Computed values

cubic RuAl (Pm-3m, No. 221), randomly placed P atoms on Al sites, defect-to-lattice-site ratio 2.8:100, corresponding to 6% of the aluminum positions by LDA on PBEsol geometries -> N(EF) 0.74 states/(eV atom)
cubic OsAl (Pm-3m, No. 221), free-standing 2.33 nm thick (110) film, 11-layer slab by r2SCAN meta-GGA -> N(EF) 0.710 states/(eV atom)
Al3Hf (I4/mmm), free-standing 0.47 nm thick (112) film, D022 structure, 2 atomic layers by r2SCAN meta-GGA -> N(EF) 0.241 states/(eV atom)
orthorhombic RhSi (Pnma, No. 62), free-standing 1.91 nm thick (001) film, 24 atomic planes, both surfaces ending in Si 0.93 Å above the adjacent Rh plane as cut by r2SCAN meta-GGA -> N(EF) 0.259 states/(eV atom)
tetragonal NbP (I41md, No. 109), free-standing 0.67 nm thick (100) film, slab of 4 atomic layers, ordered H adlayer (2.6 atoms/nm²) on the top surface by PBEsol on rescaled r2SCAN geometries -> electronic density of states D(EF) per atom of the conducting material 0.661 states/(eV atom)
cubic Rh (Fm-3m, No. 225), randomly placed Nb atoms on Rh sites, 5.8 defects per 100 lattice sites by LDA on PBEsol geometries -> N(EF) 1.2 states/(eV atom)
amorphous VSi2, melt-quenched, begun with parallel moments by r2SCAN on PBEsol geometries (remark: not fully relaxed; this functional tends to overestimate metals' moments; a learned potential made the glass) -> electronic density of states at the Fermi energy 0.50 states/(eV atom), energy above the P6222 crystal 0.380 eV/atom
cubic Al2Sc (Fd-3m, No. 227), free-standing 2.4 nm thick (111) film, 21 atomic planes, both surfaces ending in Al 1.64 Å above the adjacent Sc plane as cut by PBEsol on rescaled r2SCAN geometries -> N(EF) 0.624 states/(eV atom)
cubic HfN (Fm-3m, No. 225), free-standing 2.25 nm thick (100) film, 10-layer slab by RPBE on rescaled r2SCAN geometries -> N(EF) 0.312 states/(eV atom)
ZrSi2 (Cmcm), free-standing 1.19 nm thick (110) film, 20 atomic layers, both faces Si-terminated and cut 0.37 Å above the next Si layer by PBEsol + non-self-consistent spin-orbit coupling on rescaled r2SCAN geometries -> N(EF) 0.291 states/(eV atom)
PtAl2 (Fm-3m), free-standing 0.82 nm diameter [100] nanowire, 18 atoms per repeat, as Al12Pt6 by RPBE on rescaled r2SCAN geometries -> N(EF) 0.363 states/(eV atom)
W72B18N10 in amorphous form, formed by rapid cooling of the melt by GGA-PBEsol (remark: a learned potential made the glass) -> electronic density of states at the Fermi energy 0.51 states/(eV atom)
Ni30Al45C25 in amorphous form, formed by rapid cooling of the melt by r2SCAN on PBEsol geometries (remark: some light atoms bonded to each other; not fully relaxed; a learned potential made the glass) -> electronic density of states at the Fermi energy 0.26 states/(eV atom)
tetragonal CuAl2 (I4/mcm, No. 140), randomly placed Re atoms on Cu sites, defect-to-lattice-site ratio 11.9:100, corresponding to 36% of the copper positions by LDA on PBEsol geometries (remark: not fully relaxed) -> N(EF) 0.41 states/(eV atom)
cubic TaN (Fm-3m, No. 225), free-standing 0.38 nm thick (111) film, 3 atomic planes, top and bottom surfaces terminated by tantalum by PBEsol + non-self-consistent spin-orbit coupling on rescaled r2SCAN geometries -> N(EF) 0.413 states/(eV atom)
Co20Si80 in amorphous form, melt-quenched, spin-polarised run started ferromagnetic by GGA-PBEsol (remark: not fully relaxed; a learned potential made the glass) -> electronic density of states at the Fermi energy 0.34 states/(eV atom)
Al2La (Fd-3m), randomly placed La atoms on Al sites, 5.9 per 100 lattice sites, or 9% of the Al sites by r2SCAN on PBEsol geometries (remark: from only two cells) -> N(EF) 0.58 states/(eV atom)
W2N (I41/amd), free-standing 1.13 nm thick (101) film, 18 atomic layers, both faces W-terminated and cut 0.94 Å above the next N/W layer by PBEsol + non-self-consistent spin-orbit coupling on rescaled r2SCAN geometries (remark: functionals differ widely on its moments) -> N(EF) 0.647 states/(eV atom)
NbAs (I41md), free-standing 0.68 nm thick (112) film, 6 atomic layers, unlike faces with the top one Nb-terminated, with 3.2 N atoms/nm² adsorbed in an ordered layer on the top face by PBEsol on rescaled r2SCAN geometries (remark: functionals differ widely on its moments) -> electronic density of states D(EF) per atom of the conducting material 0.764 states/(eV atom)
cubic TaC (Fm-3m, No. 225), free-standing 1.79 nm thick (100) film, 8-layer slab by PBEsol on rescaled r2SCAN geometries -> N(EF) 0.336 states/(eV atom)
PtSi (Pnma), free-standing 0.98 nm diameter [100] nanowire, 28 atoms per repeat, as Pt14Si14 by PBEsol + non-self-consistent spin-orbit coupling on rescaled r2SCAN geometries (remark: partly reconstructed from the ideal cut) -> N(EF) 0.273 states/(eV atom)
tetragonal WSi2 (I4/mmm, No. 139), free-standing 1.14 nm thick (110) film, slab of 5 atomic layers, ordered N adlayer (5.6 atoms/nm²) on the top surface by RPBE on rescaled r2SCAN geometries -> electronic density of states D(EF) per atom of the conducting material 0.553 states/(eV atom)
W (Im-3m), randomly placed Sn atoms on W sites, 6.0 per 100 lattice sites by LDA on PBEsol geometries -> N(EF) 0.43 states/(eV atom)
hexagonal Co (P63/mmc, No. 194), free-standing 3.96 nm thick (0001) film, 20-layer slab by GGA-PBEsol -> N(EF) 0.853 states/(eV atom)